Within PBEsol, orthorhombic LaScO2Se (Cmcm) (uniaxial [100] strain of +3.6%, laterally clamped) is found to have a total energy per atom referenced to zero strain of 11.12 meV per atom and a uniaxial stress σ (positive in tension) of 5.681 GPa.